First-principles data

With PBEsol, we obtain for a bromine dopant on an oxygen site (BrO) in alpha-alumina (defect charge of +1) a nearest-neighbor Br–Al distance (2 Al atoms) of 2.19 angstrom, a Br–Al stretching force constant for the 2 nearest Al neighbors of 13.7 eV/Å², a bromine–aluminum separation for the 3rd to 4th closest neighbouring aluminum atoms of 2.31 angstrom and a Br–Al bond-stretching force constant k (3rd–4th closest Al atoms) of 8.3 eV/Å².